Relaxed structures from a DFT study of a Si vacancy near the interface of SiO2 on Si(111)

They can include metastable forms and reference structures, such as a clean host or a free molecule. Learned potentials proposed many of the starting structures, and made any amorphous part.

A periodic cell (H6O85Si181, charge +4), relaxed in r2SCAN:
272
Lattice="11.5491 0 0 0 13.3358 0 -0.2515 0.7446 30.4363" pbc="T T T"
Si 9.549 3.658 0.525
Si 9.488 9.678 0.509
Si 7.178 0.438 0.563
Si 1.858 10.298 0.644
Si 1.936 3.42 0.68
Si 5.638 3.594 0.749
Si 0.032 6.861 0.651
Si 3.722 6.938 0.703
Si 5.528 10.349 0.663
Si 3.704 0.413 0.82
Si 7.655 6.902 0.765
Si 11.258 0.207 1.006
Si 7.664 2.554 1.417
Si 0.001 9.115 1.436
Si 11.425 2.516 1.452
Si 1.891 5.697 1.464
Si 5.68 5.841 1.478
Si 9.612 5.829 1.461
Si 3.717 9.149 1.528
Si 7.455 9.187 1.461
Si 1.795 12.491 1.486
Si 5.571 12.487 1.589
Si 3.804 2.531 1.755
Si 9.746 12.631 3.433
Si 7.676 2.513 3.797
Si 11.513 2.578 3.819
Si 1.898 5.822 3.823
Si 9.613 5.847 3.817
Si 5.731 5.874 3.832
Si 7.646 9.23 3.809
Si 11.492 9.196 3.797
Si 1.927 12.526 3.836
Si 3.798 9.201 3.866
Si 5.755 12.55 3.906
Si 3.817 2.551 4.038
Si 7.795 11.498 4.444
Si 9.615 1.394 4.535
Si 11.502 11.448 4.525
Si 1.858 1.413 4.645
Si 7.669 4.749 4.575
Si -0.025 4.766 4.644
Si 1.867 8.065 4.582
Si 5.734 8.099 4.619
Si 9.569 8.081 4.575
Si 5.767 1.43 4.672
Si 3.822 4.791 4.692
Si 3.829 11.417 4.658
Si 9.596 1.391 6.916
Si 7.674 4.747 6.936
Si 1.879 8.069 6.94
Si 9.583 8.083 6.949
Si -0.052 11.421 6.905
Si 7.728 11.44 6.858
Si 1.872 1.402 7
Si 5.765 1.408 7.012
Si -0.028 4.749 6.985
Si 3.823 4.767 7.022
Si 5.746 8.089 6.97
Si 3.818 11.415 7.001
Si 7.693 0.285 7.744
Si 9.591 3.621 7.712
Si 1.867 10.295 7.715
Si 5.789 10.329 7.704
Si 9.6 10.308 7.734
Si -0.053 0.283 7.758
Si 3.818 0.307 7.778
Si 1.893 3.635 7.766
Si 5.762 3.643 7.751
Si -0.037 6.976 7.75
Si 3.814 6.992 7.761
Si 7.665 6.966 7.752
Si -0.059 0.274 10.119
Si 3.816 0.298 10.141
Si 7.676 0.272 10.099
Si 1.893 3.629 10.113
Si 5.769 3.632 10.093
Si 9.59 3.623 10.068
Si -0.023 6.968 10.106
Si 3.818 6.971 10.105
Si 7.664 6.963 10.118
Si 1.863 10.278 10.075
Si 5.77 10.311 10.077
Si 9.596 10.301 10.105
Si 3.823 9.205 10.845
Si -0.042 2.514 10.868
Si 3.845 2.55 10.884
Si 7.691 2.497 10.873
Si 5.735 5.844 10.905
Si 1.909 5.853 10.907
Si 9.609 5.852 10.87
Si -0.043 9.177 10.936
Si 7.683 9.196 10.903
Si 1.88 12.491 10.877
Si 5.756 12.518 10.918
Si 9.574 12.508 10.953
Si -0.046 2.508 13.211
Si 7.697 2.481 13.219
Si 3.85 2.57 13.227
Si 9.622 5.849 13.216
Si 3.805 9.187 13.192
Si 1.862 12.462 13.223
Si 1.916 5.84 13.264
Si 5.719 5.82 13.263
Si -0.065 9.153 13.312
Si 7.679 9.188 13.263
Si 5.744 12.508 13.283
Si 9.535 12.506 13.325
Si 1.932 1.395 13.85
Si 7.71 4.72 13.936
Si 5.761 1.429 14.028
Si -0.003 4.725 14.027
Si 5.742 8.072 13.956
Si 3.816 11.387 14.033
Si 9.622 1.411 14.117
Si 9.558 8.031 14.137
Si 1.923 8.067 14.054
Si -0.076 11.392 14.087
Si 3.815 4.753 14.201
Si 7.633 11.374 14.193
Si 1.955 1.352 16.13
Si 7.719 4.67 16.242
Si 5.715 8.054 16.27
Si 5.735 1.431 16.366
Si 0.019 4.733 16.37
Si 1.907 8.055 16.405
Si 3.77 11.365 16.377
Si 11.384 11.364 16.441
Si 9.629 1.425 16.501
Si 9.508 7.944 16.527
Si 3.793 4.743 16.644
Si 7.571 11.342 16.607
Si 1.814 10.301 17.128
Si 0.115 13.625 17.089
Si 3.838 13.607 17.067
Si 1.853 3.453 17.195
Si 5.853 3.661 17.19
Si 7.488 6.805 17.191
Si 0.011 6.947 17.199
Si 7.648 13.66 17.18
Si 9.666 3.707 17.25
Si 3.896 7.073 17.346
Si 5.598 10.167 17.317
Si 9.518 10.157 17.347
H 3.781 13.654 18.548
O 6.948 6.481 18.729
O 1.703 10.344 18.748
O 0.58 13.786 18.659
O 7.444 0.534 18.788
O 1.56 2.983 18.754
O 6.198 3.894 18.785
O 9.764 3.95 18.872
O 4.173 7.453 18.939
O 5.28 9.854 18.914
O 9.537 9.91 18.976
Si 0.212 6.863 19.541
Si 1.207 1.628 19.593
Si 6.613 5.188 19.694
H 1.253 5.879 19.913
Si 4.573 8.737 19.902
O 10.284 6.322 20.032
O 0.629 8.337 20.119
O 7.959 11.65 20.054
Si 9.577 4.86 20.222
Si 1.65 9.605 20.186
Si 8.01 13.258 20.165
O 2.521 1.072 20.34
Si 8.902 10.382 20.401
O 9.523 13.758 20.369
O 7.987 4.935 20.494
O 3.174 9.215 20.548
O 0.09 1.923 20.706
O 5.371 5.378 20.714
O 8.017 9.25 21.129
O 5.568 8.486 21.167
O 1.145 10.701 21.242
Si 10.618 0.906 21.448
O 10.075 10.783 21.405
O 7.116 13.763 21.366
O 10.243 4.185 21.498
O 4.707 1.432 21.659
Si 3.106 1.463 21.795
Si -0.104 11.334 22.033
O -0.135 12.947 21.982
Si 6.725 9.168 22.109
O 2.61 2.96 22.183
Si 5.217 5.498 22.325
Si 6.025 0.907 22.415
O 9.974 1.802 22.633
O 1.413 6.887 22.606
O 6.298 10.644 22.626
O 3.965 6.442 22.748
O 6.651 6.07 22.787
Si 10.386 3.363 22.871
O 2.548 13.786 22.945
H 0.644 7.304 23.001
O 5.106 4.098 23.127
O 6.703 2.06 23.316
O 0.335 3.457 23.394
O 5.586 13.031 23.36
O 7.078 8.41 23.518
Si 1.916 3.412 23.583
Si 2.581 6.361 23.602
O -0.007 10.856 23.557
Si 6.027 11.594 23.901
O 9.487 4.033 24.006
O 2.424 4.835 24.077
Si 6.995 6.906 24.112
Si 5.991 3.226 24.16
Si 2.204 0.738 24.515
O 2.284 2.332 24.728
O 8.366 6.323 24.781
O 4.815 11.083 24.833
O 2.288 10.911 24.946
O 7.33 11.765 24.867
O 0.704 13.648 24.923
O 7.117 4.039 24.992
O 2.498 7.17 25.011
Si 0.72 10.554 24.952
H 9.834 13.089 25.01
Si 8.579 4.729 25.107
O 4.97 2.589 25.247
O 5.779 6.674 25.185
O 0.621 8.975 25.234
O 3.285 13.282 25.426
Si 3.528 11.691 25.596
Si 11.062 12.98 25.794
Si 1.542 7.934 26.053
O -0.015 11.447 26.081
Si 7.534 12 26.447
O 9.233 4.518 26.581
Si 5.602 6.082 26.688
Si 4.784 3.001 26.795
O 5.276 4.529 26.921
O 0.451 7.064 26.915
O 8.942 11.315 26.886
O 7.536 13.565 26.863
O 2.502 8.653 27.15
O 3.75 11.452 27.19
O 10.818 13.682 27.238
O 6.389 11.289 27.315
O 3.287 2.873 27.392
O 7.023 6.372 27.404
O 4.374 6.817 27.401
O 8.033 8.926 27.447
O 10.619 9.251 27.644
O 5.677 1.98 27.686
Si 9.199 10.011 27.776
Si 7.131 1.364 27.923
O 8.188 2.547 27.891
Si 9.345 3.651 27.933
O 9.532 6.898 28.011
Si 10.946 7.682 27.974
Si 3.755 8.142 28.03
Si 5.014 10.865 28
O 10.749 2.864 28.071
Si 8.003 7.428 28.08
O 4.912 9.261 28.093
Si 11.248 1.359 28.393
O 1.303 1.442 28.482
Si 2.54 2.441 28.741
O 9.188 4.495 29.323
O 9.111 10.5 29.354
O 7.148 0.761 29.465
O 2.01 3.775 29.54
O 0.012 7.595 29.469
O 3.27 7.793 29.527
O 5.053 11.426 29.52
O 7.465 7.62 29.584
H 1.646 11.035 29.591
O 3.558 1.555 29.666
H 5.279 4.29 29.7
O 10.638 0.804 29.832

A periodic cell (H6O85Si181, charge -1, net moment 1 μB), relaxed in r2SCAN:
272
Lattice="11.5491 0 0 0 13.3358 0 -0.2515 0.7446 30.4363" pbc="T T T"
Si 9.566 3.6 0.585
Si 9.304 10.736 0.616
Si 7.921 13.061 0.583
Si 3.767 6.889 0.739
Si 1.792 10.281 0.724
Si 5.51 10.31 0.713
Si 11.435 0.259 0.75
Si 3.846 0.399 0.8
Si 1.972 3.481 0.755
Si 5.825 3.455 0.829
Si 11.499 7.061 0.761
Si 7.615 6.904 0.857
Si 7.817 2.19 1.385
Si 7.542 9.247 1.362
Si 1.894 12.516 1.45
Si 11.492 2.502 1.46
Si 1.846 5.784 1.478
Si 9.595 5.82 1.482
Si 3.683 9.112 1.526
Si 11.289 9.396 1.458
Si 5.769 12.488 1.5
Si 5.707 5.741 1.559
Si 3.872 2.523 1.75
Si 9.571 12.489 3.548
Si 7.711 2.415 3.772
Si 11.469 2.483 3.836
Si 1.869 5.789 3.843
Si 9.585 5.818 3.837
Si 7.599 9.202 3.759
Si 11.442 9.211 3.812
Si 1.847 12.486 3.823
Si 5.702 5.806 3.894
Si 3.761 9.148 3.867
Si 5.733 12.474 3.856
Si 3.818 2.487 4.041
Si 9.585 1.272 4.601
Si 1.843 1.363 4.647
Si 7.657 4.665 4.57
Si 11.488 4.695 4.638
Si 1.811 8.04 4.582
Si 5.711 8.056 4.613
Si 9.522 8.066 4.574
Si 3.778 11.386 4.624
Si 7.713 11.416 4.58
Si 11.411 11.435 4.591
Si 5.773 1.353 4.653
Si 3.783 4.725 4.712
Si 7.649 4.692 6.939
Si 1.838 8.036 6.946
Si 7.639 11.364 6.943
Si 11.474 11.38 6.948
Si 1.843 1.355 7.008
Si 5.743 1.355 7.002
Si 9.57 1.358 6.959
Si 3.784 4.716 7.041
Si 11.486 4.704 6.989
Si 5.708 8.048 6.973
Si 9.54 8.049 6.952
Si 3.778 11.369 6.986
Si 9.558 3.581 7.746
Si 1.834 10.255 7.742
Si 7.657 0.235 7.77
Si 11.465 0.242 7.792
Si 3.79 0.259 7.777
Si 1.851 3.586 7.781
Si 5.73 3.589 7.752
Si 3.771 6.948 7.763
Si 7.625 6.919 7.751
Si 11.468 6.934 7.75
Si 5.714 10.269 7.763
Si 9.556 10.267 7.761
Si 3.786 0.257 10.146
Si 1.855 3.589 10.13
Si 5.736 3.59 10.1
Si 9.556 3.596 10.097
Si -0.063 6.932 10.114
Si 3.779 6.931 10.114
Si 7.626 6.925 10.123
Si 1.835 10.237 10.1
Si 5.708 10.261 10.123
Si 9.559 10.26 10.129
Si 7.638 13.573 10.121
Si 11.46 13.576 10.148
Si -0.086 2.477 10.89
Si 3.804 2.507 10.887
Si 7.651 2.46 10.888
Si 1.862 5.812 10.912
Si 5.693 5.802 10.906
Si 9.563 5.821 10.886
Si -0.085 9.137 10.947
Si 3.769 9.152 10.885
Si 7.635 9.155 10.916
Si 1.845 12.452 10.888
Si 5.713 12.475 10.934
Si 9.532 12.47 10.966
Si -0.08 2.478 13.235
Si 3.818 2.532 13.236
Si 7.665 2.456 13.239
Si 9.581 5.825 13.235
Si 3.763 9.145 13.226
Si 1.835 12.434 13.235
Si 1.876 5.809 13.277
Si 5.689 5.789 13.271
Si -0.098 9.124 13.328
Si 7.64 9.157 13.282
Si 5.708 12.476 13.303
Si 9.506 12.477 13.342
Si 1.887 1.361 13.851
Si 7.663 4.688 13.948
Si 5.717 1.394 14.025
Si -0.057 4.695 14.031
Si 5.695 8.034 13.961
Si 3.769 11.349 14.038
Si 9.573 1.379 14.124
Si 1.865 8.027 14.064
Si 9.51 8.003 14.141
Si -0.117 11.362 14.078
Si 3.768 4.718 14.185
Si 7.59 11.344 14.197
Si 1.925 1.336 16.136
Si 7.69 4.651 16.267
Si 5.686 8.03 16.281
Si 5.712 1.403 16.369
Si -0.027 4.705 16.38
Si 1.876 8.028 16.421
Si 3.736 11.334 16.388
Si 11.372 11.352 16.438
Si 9.602 1.398 16.52
Si 9.467 7.936 16.541
Si 3.768 4.722 16.635
Si 7.543 11.32 16.625
Si 3.796 13.576 17.044
Si 1.762 10.266 17.117
Si 0.064 13.612 17.078
Si 1.807 3.445 17.16
Si 5.795 3.63 17.17
Si 7.437 6.778 17.185
Si -0.047 6.919 17.184
Si 7.603 13.635 17.181
Si 9.612 3.668 17.256
Si 3.843 7.036 17.321
Si 5.549 10.141 17.296
Si 9.486 10.154 17.322
H 3.752 13.616 18.525
O 1.51 2.996 18.741
O 6.896 6.455 18.741
O 0.538 13.782 18.662
O 7.413 0.529 18.808
O 6.128 3.858 18.784
O 1.648 10.306 18.753
O 9.732 3.896 18.9
O 4.122 7.418 18.931
O 5.233 9.83 18.913
O 9.551 9.941 18.974
Si 0.148 6.82 19.514
Si 1.183 1.633 19.558
Si 6.547 5.153 19.676
H 1.182 5.836 19.911
Si 4.526 8.703 19.874
O 10.228 6.279 20.052
O 0.582 8.284 20.127
O 7.952 11.661 20.089
Si 9.514 4.818 20.229
Si 1.604 9.553 20.173
Si 8.017 13.269 20.165
O 2.527 1.101 20.281
Si 8.889 10.377 20.383
O 9.536 13.766 20.352
O 7.92 4.882 20.486
O 3.13 9.171 20.549
O 0.108 1.914 20.726
O 5.297 5.343 20.704
O 5.527 8.454 21.147
O 7.982 9.229 21.062
O 1.103 10.637 21.254
Si 10.627 0.894 21.443
O 10.033 10.744 21.443
O 7.195 13.791 21.418
O 4.765 1.417 21.538
O 10.146 4.175 21.552
Si 3.166 1.484 21.704
Si -0.133 11.299 22.037
O -0.144 12.912 21.954
O 2.718 2.986 22.135
Si 6.703 9.139 22.055
Si 5.182 5.495 22.314
Si 6.016 0.879 22.394
O 9.985 1.779 22.647
O 1.397 6.885 22.605
O 6.281 10.61 22.587
O 6.638 6.075 22.691
O 3.939 6.442 22.786
Si 10.426 3.335 22.89
O 2.649 13.798 22.859
H 0.624 7.311 22.98
O 5.101 4.099 23.131
O 0.421 3.373 23.266
O 5.53 12.969 23.271
O 6.595 1.996 23.39
Si 1.989 3.395 23.532
O 7.098 8.392 23.459
Si 2.543 6.368 23.633
O -0.031 10.853 23.572
Si 6.01 11.56 23.863
Si 7.025 6.877 24.025
O 2.403 4.831 24.073
Si 5.995 3.255 24.182
O 9.702 4.007 24.153
Si 2.286 0.726 24.427
O 8.427 6.318 24.644
O 2.389 2.318 24.669
O 0.762 13.639 24.704
O 7.232 4.046 24.821
O 4.803 11.036 24.792
O 7.309 11.758 24.818
O 2.283 10.908 24.924
H 9.874 13.123 24.879
O 2.36 7.16 25.043
Si 0.704 10.606 24.978
Si 8.648 4.755 25.093
O 5.798 6.595 25.067
O 0.579 9.046 25.318
O 5.058 2.804 25.413
O 3.324 13.255 25.364
Si 3.538 11.662 25.583
Si 11.111 13.094 25.654
Si 1.47 7.968 26.128
O 0.015 11.58 26.066
Si 7.521 12.022 26.407
O 9.093 4.651 26.642
Si 5.739 6.255 26.659
O 7.527 13.604 26.736
O 8.918 11.329 26.842
Si 5.108 3.226 26.977
O 0.334 7.199 27.01
O 10.939 13.987 26.975
O 5.807 4.692 27.056
O 7.045 7.026 27.169
O 2.496 8.621 27.196
O 3.74 11.426 27.17
O 4.364 6.795 27.277
O 6.34 11.348 27.258
O 3.636 3.295 27.607
O 5.936 2.111 27.793
O 10.939 3.159 27.843
O 10.598 9.463 27.84
O 8.492 2.414 27.861
Si 9.424 3.717 27.932
Si 7.331 1.319 27.958
O 1.559 1.76 27.966
Si 3.79 8.098 28.023
O 4.936 9.232 27.982
Si 5.015 10.846 28
Si -0.042 1.659 28.092
O 9.463 7.117 28.11
Si 10.891 7.874 28.113
Si 9.256 10.352 28.09
O 8.031 9.291 28.215
Si 7.956 7.678 28.299
Si 2.694 2.626 28.727
O 9.23 4.464 29.355
O 9.335 11.249 29.423
O 7.388 13.895 29.376
O 11.068 1.067 29.531
O 3.411 7.707 29.528
O 5.027 11.332 29.525
O 3.535 1.571 29.632
O 2.002 3.821 29.596
O -0.003 7.717 29.57
O 7.26 7.29 29.683
H 1.589 10.991 29.667
H 5.373 4.245 29.788

A periodic cell (H6O85Si181), relaxed in r2SCAN:
272
Lattice="11.5491 0 0 0 13.3358 0 -0.2515 0.7446 30.4363" pbc="T T T"
Si 7.542 0.261 0.546
Si 9.528 10.203 0.484
Si 9.761 3.47 0.555
Si 0.08 6.954 0.646
Si 2.076 3.501 0.737
Si 5.789 3.722 0.747
Si 3.749 7.11 0.741
Si 5.597 10.364 0.73
Si 1.767 10.619 0.75
Si 3.807 0.476 0.832
Si 7.741 6.918 0.793
Si 9.654 12.565 0.801
Si 7.731 2.511 1.336
Si 1.944 5.788 1.449
Si 9.729 5.76 1.428
Si 7.605 9.216 1.425
Si 11.501 9.231 1.374
Si 0.212 2.253 1.459
Si 5.726 5.958 1.488
Si 5.692 12.55 1.544
Si 1.743 12.931 1.543
Si 3.668 9.349 1.554
Si 3.982 2.61 1.728
Si 9.722 12.587 3.435
Si 7.738 2.527 3.729
Si -0.024 9.226 3.748
Si 0.05 2.544 3.796
Si 1.944 5.857 3.811
Si 5.771 5.909 3.835
Si 9.667 5.858 3.786
Si 7.678 9.24 3.78
Si 3.814 9.25 3.879
Si 1.94 12.614 3.852
Si 5.782 12.565 3.87
Si 3.889 2.574 4.02
Si 9.662 1.395 4.489
Si 7.715 4.76 4.541
Si -0.017 11.469 4.505
Si 7.796 11.491 4.464
Si 0.023 4.76 4.604
Si 1.887 8.097 4.575
Si 5.763 8.135 4.609
Si 9.61 8.104 4.551
Si 3.846 11.471 4.648
Si 5.836 1.445 4.652
Si 1.932 1.458 4.711
Si 3.865 4.811 4.682
Si 9.636 1.404 6.88
Si 7.711 4.765 6.909
Si 1.904 8.092 6.932
Si 9.617 8.098 6.928
Si -0.024 11.443 6.886
Si 7.746 11.452 6.865
Si 1.925 1.438 7.044
Si 5.812 1.428 6.996
Si 0.011 4.758 6.957
Si 3.858 4.79 7.014
Si 5.774 8.117 6.961
Si 3.843 11.448 6.994
Si -0.02 0.303 7.748
Si 7.732 0.303 7.734
Si 9.623 3.633 7.687
Si 5.798 3.663 7.737
Si -0.011 6.985 7.735
Si 7.694 6.984 7.731
Si 1.89 10.319 7.703
Si 9.627 10.324 7.722
Si 5.805 10.35 7.706
Si 3.866 0.33 7.791
Si 1.926 3.668 7.78
Si 3.839 7.014 7.752
Si -0.031 0.293 10.113
Si 7.709 0.292 10.09
Si 9.619 3.639 10.05
Si 1.921 3.654 10.123
Si 5.798 3.65 10.085
Si 0.002 6.981 10.096
Si 3.842 6.99 10.099
Si 7.692 6.978 10.104
Si 1.888 10.299 10.065
Si 5.79 10.329 10.078
Si 9.623 10.317 10.096
Si 3.852 0.317 10.15
Si 3.837 9.221 10.836
Si -0.024 2.53 10.861
Si 7.713 2.513 10.859
Si 3.867 2.568 10.88
Si 1.927 5.871 10.904
Si 5.754 5.86 10.889
Si 9.628 5.863 10.856
Si -0.024 9.19 10.918
Si 7.702 9.208 10.887
Si 1.902 12.507 10.868
Si 5.784 12.533 10.913
Si 9.596 12.523 10.941
Si -0.026 2.522 13.21
Si 7.72 2.5 13.212
Si 3.874 2.581 13.228
Si 9.644 5.861 13.211
Si 3.825 9.203 13.186
Si 1.886 12.479 13.22
Si 5.742 5.837 13.254
Si 1.937 5.854 13.264
Si -0.04 9.169 13.298
Si 7.7 9.2 13.254
Si 5.771 12.525 13.281
Si 9.563 12.521 13.318
Si 1.94 1.406 13.832
Si 7.718 4.734 13.914
Si 5.749 8.086 13.932
Si 5.774 1.441 14.011
Si 0.007 4.735 14.019
Si 1.929 8.075 14.028
Si 3.83 11.401 14.015
Si 9.625 1.422 14.1
Si 9.571 8.044 14.11
Si -0.068 11.4 14.065
Si 3.825 4.764 14.182
Si 7.647 11.384 14.167
Si 1.967 1.365 16.118
Si 7.737 4.69 16.228
Si 5.735 8.07 16.253
Si 5.763 1.442 16.359
Si 0.037 4.733 16.375
Si 1.938 8.062 16.384
Si 3.792 11.376 16.368
Si 11.405 11.37 16.43
Si 9.644 1.432 16.496
Si 9.53 7.968 16.512
Si 3.815 4.753 16.639
Si 7.586 11.348 16.588
Si 0.1 13.631 17.048
Si 3.84 13.619 17.033
Si 7.497 6.822 17.137
Si 1.818 10.297 17.069
Si 1.858 3.453 17.174
Si 5.853 3.672 17.156
Si 9.656 3.708 17.216
Si 0.017 6.955 17.163
Si 7.649 13.654 17.157
Si 3.9 7.074 17.31
Si 5.599 10.173 17.286
Si 9.504 10.173 17.321
H 3.777 13.677 18.515
O 0.554 13.775 18.637
O 1.583 2.962 18.749
O 6.959 6.516 18.695
O 1.743 10.313 18.702
O 7.446 0.502 18.782
O 6.209 3.916 18.763
O 9.753 3.951 18.854
O 4.177 7.465 18.918
O 5.309 9.857 18.906
O 9.479 9.936 18.97
Si 0.231 6.86 19.498
Si 1.187 1.611 19.562
Si 6.621 5.222 19.642
H 1.278 5.881 19.877
Si 4.593 8.739 19.875
O 10.32 6.306 20.036
O 0.659 8.323 20.114
Si 1.679 9.597 20.137
Si 9.571 4.862 20.192
O 7.913 11.652 20.157
Si 7.969 13.264 20.182
O 2.462 1.02 20.361
Si 8.881 10.38 20.409
O 9.48 13.756 20.419
O 7.984 4.979 20.47
O 3.199 9.221 20.545
O 0.064 1.919 20.678
O 5.382 5.43 20.674
O 5.576 8.48 21.163
O 8.032 9.238 21.177
O 1.163 10.723 21.163
O 7.053 13.833 21.349
Si 10.618 0.901 21.446
O 10.089 10.771 21.382
O 10.184 4.155 21.485
O 4.622 1.425 21.696
Si 3.02 1.417 21.819
Si -0.08 11.321 21.98
O -0.131 12.936 21.967
Si 6.725 9.13 22.134
O 2.5 2.905 22.208
Si 5.222 5.484 22.281
Si 5.946 0.878 22.422
O 10.027 1.787 22.667
O 1.412 6.824 22.669
O 6.306 10.591 22.692
O 6.641 6.029 22.808
O 3.969 6.407 22.755
Si 10.338 3.374 22.874
O 5.116 4.045 23.002
O 2.47 13.742 22.978
H 0.692 7.316 23.07
O 5.494 12.947 23.281
O 6.593 1.968 23.42
O 0.268 3.604 23.426
O 7.052 8.352 23.546
O 0.061 10.8 23.485
Si 1.839 3.393 23.607
Si 2.605 6.302 23.637
Si 6.004 11.579 23.929
O 9.361 3.975 23.981
O 2.478 4.767 24.096
Si 5.885 3.212 24.154
Si 6.95 6.851 24.151
Si 2.146 0.686 24.556
O 2.107 2.283 24.744
O 8.312 6.255 24.828
Si 0.733 10.486 24.9
O 4.807 11.068 24.881
O 7.293 11.872 24.876
O 7.017 3.993 25.017
O 2.277 10.927 24.988
Si 8.501 4.652 25.136
O 2.534 7.082 25.061
O 0.693 8.896 25.132
O 0.705 13.511 25.056
O 4.734 2.716 25.176
O 5.725 6.607 25.213
H 9.842 13.215 25.335
O 3.304 13.291 25.423
Si 3.524 11.698 25.64
O -0.111 11.269 26.016
Si 11.097 12.852 25.988
Si 1.555 7.889 26.058
Si 7.533 12.099 26.463
O 9.198 4.395 26.579
Si 5.555 6.035 26.738
Si 4.594 2.986 26.767
O 0.426 7.065 26.903
O 8.889 11.302 26.86
O 7.604 13.675 26.861
O 5.161 4.491 26.975
O 2.5 8.642 27.138
O 3.728 11.489 27.235
O 6.351 11.448 27.326
O 3.099 2.832 27.384
O 6.995 6.335 27.412
O 5.476 1.839 27.483
O 4.358 6.812 27.461
O 7.983 8.917 27.483
O 11.103 13.281 27.548
O 10.556 9.231 27.601
Si 9.15 10.02 27.808
Si 6.957 1.407 27.911
O 10.366 2.401 27.918
Si 9.211 3.522 27.949
O 4.957 9.288 27.92
O 7.791 2.777 27.992
O 9.505 6.87 27.98
Si 10.909 7.681 27.968
Si 3.781 8.191 28.023
Si 5.022 10.898 28.016
Si 7.976 7.406 28.095
Si 11.102 1.144 28.619
O 1.091 1.598 28.814
Si 2.442 2.493 28.828
O 9.426 4.354 29.333
O 9.106 10.549 29.331
O 6.94 0.763 29.385
O 0 7.614 29.445
O 3.341 7.979 29.548
O 2.091 3.913 29.56
O 7.461 7.546 29.602
O 5.06 11.327 29.558
O 3.519 1.592 29.653
H 5.345 4.42 29.704
H 1.619 11.352 29.695
O 10.364 13.984 30.005
